Sr2Pd3CuBi4 in P-4m2, #115 (-1.6% [100] uniaxial strain) was studied in MACE-MPA-0 (machine-learned potential), where its cell volume per atom equals 25.8 Å³ per atom.